At the HSE06-D3(BJ)//r2SCAN+rVV10 level, the reaction Ge-H* + SiH3Cl → Ge-SiH2Cl* + H2 on H-capped germanium (100)-(2×1) surface, one H on each atom of the dimers (1.28 nm² supercell) (remark: r2SCAN+rVV10 missed its lab check on barriers) shows a surface reaction barrier starting from the adsorbed state of 1.91 eV and an energy of the transition state with respect to the separated reactants of 1.51 eV.
At the rev-vdW-DF2 on r2SCAN+rVV10 geometries level, the reaction Si-Si + H2O → Si-OH + H-Si of one molecule with one Si-Si bond in a-Si:H supercell of composition H₁₂Si₁₀₈ (hydrogen atomic fraction 10%) (at one 2.45 Å bond picked for a low transition state, with the attacked Si bonded to 1 H and 3 Si, and the leaving Si to 4 Si at angles of 109°, 119° and 122° to the bond) (remark: barely checked against measurements; a learned potential made the glass; probably about 0.2 eV too low, to judge by coupled cluster on molecules) shows an activation barrier ΔE‡ referenced to the molecule's most stable precursor state at the bond of 1.19 eV.
At the HSE06-D3(BJ)//r2SCAN+rVV10 level, the reaction O-AlCl2* + H → O-AlCl* + HCl (ligand's removal by a hydrogen atom; following O-H* + AlCl3 → O-AlCl2* + HCl; the grafted Al is bonded to one O and one OH of the surface) on SiO₂(101) surface (α-cristobalite) bearing 4.9 OH/nm² as single silanols (1.63 nm² surface cell) (remark: not checked against measurements) shows a barrier height referenced to the adsorbed state of 1.01 eV, an ETS − E(separated reactants) of 0.98 eV, an Eb,rev referenced to the adsorbed products of 0.43 eV and a ΔE‡_overall, largest rise from any state to a subsequent one, desorption step included of 1.01 eV.
According to r2SCAN+rVV10, the reaction hexyne → C6H10* (in which the surface's Si-Si bond parts; hexyne = 3-hexyne) on H-capped silicon (100)-(2×1) surface, one H on each atom of the dimers (1.18 nm² supercell) (remark: this method missed its lab check on barriers) has a surface reaction barrier starting from the adsorbed state of 1.76 eV and an energy of the transition state with respect to the separated reactants of 1.40 eV.